The Na interstitial in V₂AlC (#194) was studied in DFT (r2SCAN), where its magnetic moment of Na equals 0 μB, its relaxation volume equals 19.4 Å³, its shortest Na-Al distance equals 2.19 Å and its shortest Na-V distance equals 2.48 Å.